Simulation summary

[LDA + Landauer transport] Co at the Σ7 (111) twist grain boundary in fcc Cu, dopant on Cu site, 2.58 dopant atoms/nm² (remark: the same calculation in r2SCAN missed its lab check on pure metals' clean boundaries; the solute hardly binds there; the solute's site lies off the boundary plane; the solute changed the boundary's structure; the functionals differ widely on the added resistance; what a magnetic solute adds depends strongly on the functional; may not be converged): spin-up resistance-area product = 0.286 fΩ m², spin-resolved specific resistance (spin down) = 1.16 fΩ m²
[PBEsol + Landauer transport] Mn at the (10-12)[1-210] symmetric tilt grain boundary in hcp Ru, substituting for Ru, 2.92 solute atoms per nm² (remark: the same calculation in r2SCAN missed its lab check on pure metals' clean boundaries; what a magnetic solute adds depends strongly on the functional; the functionals differ on the solute's moment; may not be converged): spin-up resistance-area product = 1.03 fΩ m², spin-resolved specific resistance (spin down) = 1.03 fΩ m²
[r2SCAN + Landauer transport] Co substituting for Al at the Σ3 (111)[1-10] symmetric tilt grain boundary in CsCl-type NiAl, 7.04 solute atoms per nm² (remark: this method missed its lab check on pure metals' clean boundaries; the functionals differ widely on the added resistance; what a magnetic solute adds depends strongly on the functional; may not be converged): spin-up resistance-area product = 1.95 fΩ m², spin-resolved specific resistance (spin down) = 2.49 fΩ m²
[LDA + Landauer transport] Mn at the Σ19 symmetric tilt GB with boundary plane (116) and tilt axis [1-10] in bcc Mo, dopant on Mo site, 1.63 dopant atoms/nm² (remark: the same calculation in r2SCAN missed its lab check on pure metals' clean boundaries; what a magnetic solute adds depends strongly on the functional; the functionals differ on the solute's moment; may not be converged; its magnetic state is unsure): spin-up resistance-area product = 1.50 fΩ m², spin-resolved specific resistance (spin down) = 1.50 fΩ m²